Simulation summary

Sr₃Zn₃Ga (P1̄, No. 2), zinc-site copper (next to 2 Zn), 1 in 12 by HSE06 (remark: doubtful: it includes the strain energy of another functional's geometry) -> substitution energy E_sub 0.3 eV
TiHf2NbTe8 (P1), Se substituting for Te (site 8 of 8), 1 in 16 by r²SCAN+D3(BJ) -> substitution energy E_sub -0.7 eV
La₂PdAu₃Ge₄ (C222, No. 21), gold-site cadmium (4-fold site), 1 in 9 by mBEEF (remark: doubtful: it includes the strain energy of another functional's geometry) -> substitution energy E_sub 0.9 eV
HfSn₃S₃Se₅ (P3m1, No. 156), sulfur-site arsenic (site 3 of 3), 1 in 9 by PET-OMat-S+D3(BJ) (machine-learned potential) -> substitution energy E_sub 1.5 eV
Ca2IrPd3Sn4 (P-4m2), Pb substituting for Sn (site 1 of 3), 1 in 16 by PET-OMat-S (machine-learned potential) -> substitution energy E_sub 0.6 eV
In₃GaAl₂As₆ (Cm, No. 8), indium-site lead (site 2 of 3), 1 in 9 by HSE06 (remark: doubtful: it includes the strain energy of another functional's geometry) -> substitution energy E_sub 1.7 eV
BaSi2 (R-3m), Sr substituting for Ba, 1 in 8 by BLYP (remark: doubtful: it includes the strain energy of another functional's geometry) -> substitution energy E_sub -0.1 eV
MgRuFeP2 (I-4m2), Co substituting for Ru, 1 in 5 by HSE06 (remark: doubtful: it includes the strain energy of another functional's geometry) -> substitution energy E_sub 0.5 eV
angelellite (Fe4As2O11) (P-1), Sn substituting for Fe (site 2 of 2), 1 in 8 by r2SCAN (remark: not the ground state; doubtful) -> substitution energy E_sub -0.4 eV
TiAl3-type Pd3In (I4/mmm), W substituting for In, 1 in 8 by HSE06 -> substitution energy E_sub 2.6 eV
SrMg₂Pd (Cmcm, No. 63), strontium-site calcium, 1 in 8 by HSE06 -> substitution energy E_sub 0.0 eV
Ti₆Rh₇Al₁₆ (Fm3̄m, No. 225), titanium-site niobium, 1 in 6 by r2SCAN -> substitution energy E_sub -0.1 eV
In₈N₃As₅ (I4̄m2, No. 119), arsenic-site selenium (site 1 of 2), 1 in 10 by SOGGA -> substitution energy E_sub -1.0 eV
GeSe₂ (Fdd2, No. 43), germanium-site tungsten (site 1 of 2), 1 in 12 by MACE-MPA-0 (machine-learned potential) -> substitution energy E_sub 0.8 eV
Sr₅Ir₃O₁₂ (P6̄2m, No. 189), iridium-site platinum, 1 in 6 by LDA (remark: doubtful: it includes the strain energy of another functional's geometry) -> substitution energy E_sub 0.7 eV
Sn₂TiO₄ (P4₂/mbc, No. 135), tin-site tantalum, 1 in 8 by MS-B86bl (remark: doubtful: it includes the strain energy of another functional's geometry) -> substitution energy E_sub 0.9 eV